Task: estimate the mBEEF result for Hf substituting for V in VCo3 [Pm-3m] (25% Hf).
Answer: DOS within ~0.4 eV of E_F 0.745 states/eV per atom

Task: estimate the HSEsol result for the point defect V_S⁰ in Tl3TaS3Se [R3m, No. 160] (32-atom cell).
Answer: computed max. energy gap near E_F 1.200 eV and computed gap between the highest occupied and lowest unoccupied levels 1.067 eV

Task: estimate the r2SCAN meta-GGA result for Ti substituting for Sc in NiAs-type ScTe [P63/mmc] (1 in 18).
Answer: a-axis lattice constant 4.156 Å, lattice constant c 6.872 Å, mean dopant-site bond length (CN = 6) 2.923 Å and ΔV_atom/V_atom -0.356 %

Q: What does r2SCAN meta-GGA give for Ni2AgAl3 (11-20) [P3m1, No. 156] (5.6 Å film)?
A: The specific surface energy is 1.44 J m-2.

Q: What does HSE06 hybrid DFT give for Pt3Zn2 (110) [P4/mmm, No. 123] (4.0 Å film)?
A: The WF is 5.17 eV.

Task: estimate the HSE06 hybrid DFT result for the (110) surface of Ti2Nb2In [C2/m] (12.7 Å film).
Answer: WF 3.63 eV

Q: What does DFT-LDA give for the point defect Al_Sn (site 2 of 3) in Sn3Ge12Si [P3m1, No. 156] (1 in 9) (remark: doubtful)?
A: The total magnetic moment per cell is 0.000 μB and the maximum local spin moment is 0.000 μB.

Task: estimate the SCAN result for the point defect V_Li⁰ (site 4 of 6) in Li3TaO4 [P2/c, No. 13] (48-atom cell).
Answer: total magnetic moment per cell 1 μB and maximum local spin moment 0.358 μB

Task: estimate the DFT (PBEsol) result for the point defect Hf_Nb (next to 1 As and 5 P) in Nb2AsP [Pc, No. 7] (1 in 16).
Answer: a-axis lattice constant 4.792 Å, length of lattice vector b 9.568 Å, lattice constant c 6.229 Å, mean dopant-site bond length (CN = 6) 2.603 Å and ΔV_atom/V_atom 0.756 %

Q: What does DFT (PBEsol) give for the point defect V_Ni⁰ (next to 8 Co and 4 Ni) in Co4Ni3Ag [P2/m, No. 10] (32-atom cell, from the pure elements)?
A: The defect formation enthalpy ΔH_f is 2.12 eV.

Q: What does PET-MAD-S 1.6 (machine-learned potential) give for a sheet of Hf3Zr2S8Te2 [Cm] (1 layer) (remark: doubtful: it includes the strain energy of another functional's geometry)?
A: The enthalpy of formation is -1.65 eV atom⁻¹.

Q: What does HSEsol give for In2Ga3PAs4 (010) [Imm2, No. 44] (10.2 Å film)?
A: The electron affinity (EA) is 4.24 eV.